Calculated properties

## In6P2As3Sb (Pmm2)
PET-OMAD-S (machine-learned potential) results
Debye temperature (elastic): 234.9 K

## Sr4ZnCdO6 (C2/m, #12)
DFT (PBEsol) results
Debye temperature (elastic): 383.6 K

## LaNi2GeN (Cmcm)
DFT (PBEsol) results
Debye temperature (elastic): 415.5 K

## Y2Si3Ge3 (C2/m, #12)
DFT (PBEsol) results
Debye temperature (elastic): 421.2 K

## HfTi2MoN4 (P2/m, #10)
PET-OMat-S (machine-learned potential) results
Debye temperature (elastic): 588.9 K

## Mg2HgZnSe4 (I-42m)
DFT (PBEsol) results
Debye temperature (elastic): 208.4 K

## AlGa5P2As4 (C2/m, #12)
r2SCAN meta-GGA results
Debye temperature (elastic): 292.0 K

## LuAlTa2O8 (P2, #3)
r2SCAN meta-GGA results
Debye temperature (elastic): 433.9 K